Calculated properties

Task: estimate the r2SCAN result for BeTaB (space group C2/m, no. 12).
Answer: net magnetic moment μ 0.00 Bohr magnetons per atom

Q: What does r²SCAN, for the best-conducting or the mean polarisation give for Zr3HfMg2N6 (space group P3m1, no. 156) (remark: above a zero of ε1 at 1.29 eV that is too damped to count)?
A: The energy of the lowest-lying plasmon mode for the most conducting or the mean polarization is 15.05 eV.

Q: What does perturbation theory (r²SCAN) give for β-iron tetraphosphide?
A: The optical dielectric constant (AMSET input) is 16.1.

Q: What does r2SCAN give for Y2Ca3Te3Se2 (space group R3m, no. 160)?
A: The elastic shear modulus is 31 GPa and the Young's modulus E is 77 GPa.

Task: estimate the Boltzmann equation in r²SCAN result for CuBS2 (space group I-42d) (temperature: 300).
Answer: Tr(κL)/3 (r2SCAN, T = 300 K) 11.7 W/(m·K), lowest principal lattice thermal conductivity at 300 K from the phonon Boltzmann equation with r2SCAN force constants 11.08 W/(m·K), ratio of κL in the most conductive direction to that in the least conductive at 300 K (Boltzmann transport, r²SCAN) 1.17, average frequency-normalised phonon linewidth at 300 K (Boltzmann transport, r2SCAN) 1.60 % and off-diagonal fraction κOD/κL at 300 K (BTE, r2SCAN) 1.91 %

Task: estimate the anisotropic Eliashberg theory in PBEsol result for LiPd4O5 (space group P2/m).
Answer: superconducting transition temperature from anisotropic Eliashberg theory 0.0 K

Task: estimate the r²SCAN+rVV10 result for the Sc2OS (10-13) surface (space group P6_3/mmc, no. 194).
Answer: work function 2.94 eV

Task: estimate the r2SCAN result for Al4NiMo (space group F222, no. 22).
Answer: cell volume per atom 14.1 Å^3/atom

Task: estimate the r2SCAN result for YTc2 (space group Fd-3m).
Answer: compression modulus 176 GPa

Q: What does r²SCAN+U give for CuLu2O4 (space group I4/mmm, no. 139)?
A: The net magnetic moment μ is 0.00 Bohr magnetons per atom.

Task: estimate the r2SCAN result for GaAuO2 (space group R-3m, no. 166) (temperature: 300, grain: 50).
Answer: maximum directional lattice thermal conductivity at 300 K from the Boltzmann transport equation with r2SCAN 28.00 W/(m·K), average LTC at 300 K excluding isotope scattering, from r2SCAN Boltzmann transport calculations 22.89 W/(m·K), proportion of heat-carrying phonon scattering due to four-phonon interactions in an r2SCAN BTE calculation at 300 K 13.2 %, phonon MFP at 50% of cumulative κL at 300 K from the Boltzmann transport equation with r2SCAN 64.1 nm, r2SCAN phonon thermal conductivity in the a direction at 300 K from Boltzmann transport theory 20.15 W/(m·K) and lattice contribution to the thermal conductivity along b at 300 K (Boltzmann transport, r2SCAN meta-GGA) 20.15 W/(m·K)

Q: What does r2SCAN give for CdSrO2 (space group Pnma, no. 62)?
A: The compression modulus is 105 GPa.

Q: What does r2SCAN give for Be4Pb2O7 (space group P6_3mc, no. 186)?
A: The E_form is -2.23 eV/atom.

Task: estimate the r2SCAN result for alpha-zinc molybdenum oxide.
Answer: net magnetic moment μ 0.00 Bohr magnetons per atom

Task: estimate the r²SCAN+U result for MnGa3O6 (space group P1).
Answer: density 6.08 g/cm^3 and ΔE vs. competing phases 42 meV per atom

Task: estimate the r2SCAN result for La3ThP4 (space group Pm-3m).
Answer: calculated E_gap 0.00 eV

Q: What does r²SCAN+rVV10 give for chalcopyrite ZnSiSb2?
A: The elastic shear modulus is 35 GPa and the Young's modulus E is 88 GPa.

Q: What does r2SCAN give for the ordered Ge0.5Si0.5O2 (110) surface (space group P2/c, no. 13)?
A: The surface energy γ is 1.50 J m⁻².

Task: estimate the r2SCAN result for Zn4Sn3TaN8 (space group Cm).
Answer: E_form -0.22 eV/atom

Q: What does r2SCAN give for the GaIn2LiF6 (100) surface (space group Fm-3m, no. 225)?
A: The surface energy γ is 0.25 J m⁻².

Task: estimate the r2SCAN result for Zn2Cd9La (space group I4_1/amd, no. 141).
Answer: E_form -0.17 eV/atom

Task: estimate the r²SCAN+rVV10 result for nitrosyl hexafluoroarsenate (space group R3, no. 146).
Answer: cell volume per atom 12.7 Å^3/atom

Q: What does r²SCAN+rVV10 give for BeLiP (space group Pnma, no. 62)?
A: The E_form is -0.65 eV/atom.

Q: What does r²SCAN+U give for calcium neptunate (space group Cmmm, no. 65)?
A: The largest atom-resolved magnetic moment is 0.95 μ_B, the saturation magnetization is 0.00 T and the FM stabilisation energy against the most favourable competing order is -5 meV per magnetic atom.